Computed values

We ran DFT (r2SCAN) on interstitial O in V (Im-3m) (most stable site, O next to 6 V) (remark: run without spin, though r2SCAN would give the crystal moments) and found that its shortest O-V interatomic distance is 1.90 Å and its separation of the oxygen atom from the closest ideal O-neighboring vanadium lattice site is 1.49 Å.

When an In atom (with a share of the trapped electrons; neighbours O at 2.09, 2.14, 2.14 and 2.47 Å; nearest metal In at 3.04 Å; 4.18 Å from the defect) at interstitial H (charge -1; as a hydroxyl; nearest metals In at 2.3 Å, In at 2.6 Å, In at 2.7 Å, In at 2.8 Å and In at 3.0 Å) in amorphous In$_2$O$_3$ is calculated with HSE06 on r2SCAN geometries (remark: such values missed their lab check, which had only other elements; a learned potential made the glass; it may ionize in a larger cell; metals trap two of the electrons, and in HSE06 such forms are almost never as stable as charge +1; includes a lasting rearrangement of the glass; the sign means little, as η is near 1), the ¹¹⁵In C_Q is -220 MHz and the EFG tensor asymmetry is 0.95.